When Ba4P2O (Cmce, orthorhombic) (+0.5% biaxial strain in the (001) plane) is calculated with DFT-r2SCAN, the energy difference ΔE with respect to the unstrained lattice is 0.291 meV per atom and the avg. in-plane stress (+ = tension) is 0.295 GPa.

When zirconium ruthenium platinum silicide (Zr2Ru3PtSi3) (Amm2, orthorhombic) is calculated with DFT-r2SCAN, the volume is 15.1 Å^3/atom.

When hafnium niobium vanadium nitride (Hf2NbVN2) (Pm, monoclinic) is calculated with DFT-r2SCAN, the computed band-gap energy is 0.00 eV.

When BeSiP2 (I-42d, tetragonal) is calculated with DD-PBE0+SOC, the computed smallest valence-to-conduction band gap at the same k-point is 1.781 eV.

We ran DFT (LDA) on HfCrSi2C4 (P3m1, trigonal) and found that its electronic DOS in a window of about ±0.2 eV centered on the Fermi energy is 0.264 states/eV per atom, its near-EF spin polarization is 14.54 % and its highest spin magnetic moment among all atomic sites is 1.680 μB.

We ran DFT-PBEsol on Pb2SbAsO4I2 (Amm2) (remark: doubtful: two programs disagree under PBEsol) and found that its ε(0) is 33.1.

We ran r2SCAN+D3(BJ) on Pt2Pd2Te6SeS (Cm, monoclinic) and found that its average distance from Se to its 3 nearest neighbors is 2.614 angstrom and its average distance from S to its 3 nearest neighbors is 2.531 angstrom.

We ran DFT-PBEsol on intermetallic Au2Cu2In (C2/m, monoclinic) and found that its bulk resistivity at room temperature is 7.1 μΩ cm.

When Cd2Be2S3Se (Amm2, orthorhombic) (at 2.5 GPa) is calculated with DFT-r2SCAN, the lowest ω_opt(Γ) (< 0 if imaginary) is 46.45 cm^-1, the ⟨ε∞⟩ is 5.592 and the long-wavelength refractive index n∞ averaged over polarisation directions is 2.365.

When Ti2Pd3Ag (P4mm) (on the lattice of Hf2Pd3Ag) is calculated with DFT-r2SCAN, the electronic DOS in a window of about ±0.2 eV centered on the Fermi energy is 0.453 states/eV per atom, the Drude plasma energy ħω_p averaged over directions is 3.645 eV, the free-carrier plasma energy in the ab plane is 3.899 eV, the unscreened plasma frequency along c is 3.074 eV, the direction-averaged ρλ is 18.17 10⁻¹⁶ Ω m² and the in-plane ρ0 × λ (⊥ c) is 15.55 10⁻¹⁶ Ω m².

When intermetallic Sr2MgAl (R3m, rhombohedral) is calculated with DFT-PBEsol, the electronic DOS in a window of about ±0.2 eV centered on the Fermi energy is 0.918 states/eV per atom, the average electron speed at the Fermi level is 3.053 10⁵ m/s, the modulus of rigidity (Hill average) is 10.46 GPa, the E_Hill is 25.70 GPa, the c11 is 52.88 GPa and the c12 is 11.79 GPa.

We ran Stillinger-Weber (force field) on Cd4ZnS3Se2 (R3m, rhombohedral) and found that its modulus of rigidity (Hill average) is 37.93 GPa, its E_Hill is 94.63 GPa, its c11 is 116.5 GPa, its c12 is 37.10 GPa, its c13 is 33.68 GPa and its c33 is 120.0 GPa.

We ran DFT-HSE06 on GeSi3 (P3m1, trigonal) (-2.4% biaxial strain in the (0001) plane) and found that its computed smallest valence-to-conduction band gap at the same k-point is 1.752 eV.

When Al6As5Sb (P-4m2, tetragonal) is calculated with r2SCAN+rVV10, the volume is 23.7 Å^3/atom.

When MgGa2SeSTe2 (P1, triclinic) is calculated with PBEsol+D3(BJ), the formation enthalpy is -0.61 eV atom⁻¹.

When SiSSe (Ima2) is calculated with rVV10 (remark: doubtful: it relaxed to a cell whose proportions differ from the given one's by over 8%), the volume is 26.5 Å^3/atom.